| Compound | Symmetry | System | Functional | Shear modulus [GPa] | Young's modulus [GPa] | measured |
|---|---|---|---|---|---|---|
| rock-salt MgS | Fm-3m | - | r2SCAN | 58 | 139 | - |
| BiRh₃Mg₃ | R3̄m | - | r2SCAN | 49 | 128 | - |
| AgMgGaTe3 | Cm | - | r2SCAN | 15 | 40 | - |
| Nb2MnFe3 | P63/mmc | - | r2SCAN | 91 | 230 | - |
| MoNbO₄ | Cmmm | - | r2SCAN | 78 | 209 | - |
| Pb₃CaTe₄ | R3̄m | - | r2SCAN+rVV10 | 26 | 65 | - |
| LiPbCl3 | Pnma | - | r2SCAN | 15 | 39 | - |
| indium(III) phosphide (InP) | - | - | r2SCAN | 34 | 88 | shear modulus = 34 GPa, Young's modulus = 89 GPa |
| ZnCd₂Se₃ | Imm2 | - | r2SCAN | 19 | 51 | - |
| NaSr2AlP3 | C2/m | - | r2SCAN | 33 | 81 | - |
| Na3BeH5 | I4/mcm | - | r2SCAN+rVV10 | 20 | 50 | - |
| AlY₅Se₄ | I4/m | - | r2SCAN | 45 | 112 | - |
| HfAg₄Te₄ | Pbam | - | r2SCAN | 16.2 | 44 | - |
| Co₂YSi₂ | I4/mmm | - | r2SCAN | 109 | 266 | - |
| Al₃Mn₄Ti₂ | P3̄m1 | nonmagnetic calculation | r2SCAN | 75.6 | 199 | - |
| Ga₂Y₄O₉ | P2₁/c | - | r2SCAN | 63 | 163 | - |
| BeFeTe2 | P-4m2 | - | r2SCAN+rVV10 | 26 | 67 | - |
| wurtz-stannite MgCu₂SiS₄ | - | - | r2SCAN | 31 | 83 | - |
| Al₅CoMn | P4/mmm | - | r2SCAN | 72 | 176 | - |
| Al₂GeSe | I4̄2d | - | r2SCAN | 36 | 90 | - |
| In₄As₃P | P4̄3m | - | r2SCAN+rVV10 | 30 | 77 | - |
| La3RuIn | P63/mmc | - | r2SCAN | 26 | 64 | - |
| strontium orthoarsenate (Sr₃(AsO₄)₂) | R3̄m | - | r2SCAN | 44 | 115 | - |
| Mn₃W₃B₄ | Amm2 | - | r2SCAN | 196 | 474 | - |
| ZrSrGeO₅ | C2/c | - | r2SCAN+rVV10 | 38 | 102 | - |
| V₈N | P4₂/mnm | - | r2SCAN | 67 | 183 | - |
| ferrous titanate (FeTiO₃) | P1̄ | - | r2SCAN+U | 67 | 178 | - |
| Ni₇Na₂O₁₄ | P1̄ | - | r2SCAN+U | 40 | 100 | - |
| Al₂CS | I4̄2d | - | r2SCAN+rVV10 | 74 | 186 | - |
| HfGe | Pnma | - | r2SCAN | 73 | 185 | - |
| Sn₂Zn₂SbP₃ | C2 | - | r2SCAN+rVV10 | 38 | 97 | - |
| CdNi₄Gd | F4̄3m | - | r2SCAN | 65 | 168 | - |